Simulation summary

Within HSE06, N on O's site in CaZr(SO4)3 (R3c) (site 18b at 0.19 0.45 0.32) is found to have a transition level above valence band (+1/0) of 1.19 eV, a transition level below conduction band (+1/0) of 4.71 eV, a transition level above valence band (0/-1) of 2.38 eV and a transition level below conduction band (0/-1) of 3.52 eV. Within r²SCAN, the (100) surface of Ba2Sn (Pnma) (ending in Ba over Ba) is found to have a tensile surface stress averaged over directions of 0.6 N/m. Within r²SCAN, the (110) surface of SnNi4U (F-43m) (top layer a half-occupied layer of Ni, then UNi2Sn) is found to have a tensile surface stress averaged over directions of 2.8 N/m. Zn vacancy in AgZnPO4 (P21) (site 2a at 0.48 0.69 0.17) was studied in HSE06 (remark: further charges may be stable), where its transition level above valence band (-1/-2) equals 1.62 eV and its transition level below conduction band (-1/-2) equals 2.27 eV.